optB88-vdW//rev-vdW-DF2 run on elementary step N2H4* → NH2NH* + H* on the Ir(111) surface precovered by 2.5 Me-amd nm⁻², 1.61 nm² cell, Me-amd: N,N'-dimethylacetamidinate (remark: the same calculation in rev-vdW-DF2 missed its lab check on clean surfaces' barriers; the clean surface's cell may differ in width) finished: E_TS(covered) − E_TS(clean), both relative to the gas phase = 0.43 eV
RPBE//rev-vdW-DF2 run on reaction CH3CH(CH3)OH* → CH3CH(CH3)O* + H* on Ru(0001) precovered with 0.6 p-cymene per nm², 1.59 nm² cell, cymene: p-cymene (remark: the clean surface's cell may differ in width) finished: E_TS(covered) − E_TS(clean), both relative to the gas phase = 0.06 eV
RPBE//rev-vdW-DF2 run on the reaction Ni(CH2CHCH2)(Cp)* → Ni(cyclo[CCHCHCHCH])(CH2CHCH2)* + H* on Ni/Si-terminated NiSi(111) precovered with 1.9 (Cp) per nm², 1.54 nm² cell (remark: the clean surface's cell may differ in width; it binds differently on the clean surface) finished: E_TS(covered) − E_TS(clean), both relative to the gas phase = 0.46 eV
rev-vdW-DF2 run on SiH4* dissociation to SiH3* + H* on I/Mo(321) with 6.3 I atoms/nm², slab cell with a surface area of 1.11 nm² (remark: this method missed its lab check on clean surfaces' barriers; the clean surface's value is doubtful) finished: E_TS(covered) − E_TS(clean), both relative to the gas phase = 1.14 eV
rev-vdW-DF2 run on reaction Rh(EtCp)(cod)* → Rh(cod)* + (EtCp)* on Rh(211) precovered with 7.3 CO per nm², 1.78 nm² cell, cod: 1,5-cyclooctadiene (remark: this method missed its lab check on clean surfaces' barriers; the clean surface was searched harder than the layer) finished: E_TS(covered) − E_TS(clean), both relative to the gas phase = 1.42 eV